{"formula": "loss of one O atom from adsorbed CH₂CHCH(CH₂)O to the Ir(100) surface, leaving CH₂CHCHCH₂* and O*", "xc": "RPBE//rev-vdW-DF2", "activation barrier from the adsorbed reactant [eV]": 0.66}
{"formula": "the reaction RhCl(PF3)2* → RhCl(PF3)* + PF3* on Rh(111) precovered with 5.1 O per nm²", "case": "1.57 nm² cell", "xc": "r²SCAN+rVV10//rev-vdW-DF2", "remark": "the same calculation in rev-vdW-DF2 missed its lab check on clean surfaces' barriers; the barrier may be too high, as the path starts above the reactants' lowest state; the slab's lower magnetic state isn't used", "activation barrier from the adsorbed reactant [eV]": 0.51, "energy of the transition state relative to the gas-phase reactant [eV]": -2.58, "energy of the transition state less that on the clean surface, both relative to the gas [eV]": 1.09}
{"formula": "the reaction Ru(cyclo[CH2CHCHCHCHCH])(CO)3* → Ru(CO)3* + cyclo[CH2CHCHCHCHCH]* on Ru(10-11)", "xc": "optB88-vdW//rev-vdW-DF2", "remark": "the same calculation in rev-vdW-DF2 missed its lab check; an adsorbate's ring lies on the surface, and has nearly left its metal; the barrier may be too low, as DFT didn't follow the whole path; the barrier may be far too high, as the path may not begin at the reactant's lowest pose", "activation barrier from the adsorbed reactant [eV]": 0.44}
{"formula": "CH₃OH* dissociation to CH₂OH* + H* on I/Mo(110) with 6.2 I atoms/nm²", "case": "surface cell area 1.12 nm²", "xc": "rev-vdW-DF2", "remark": "this method missed its lab check on clean surfaces' barriers", "activation barrier from the adsorbed reactant [eV]": 1.09, "reverse activation barrier from the separately adsorbed products [eV]": 0.99, "energy of the transition state relative to the gas-phase reactant [eV]": 0.57, "energy of the transition state less that on the clean surface, both relative to the gas [eV]": 0.71}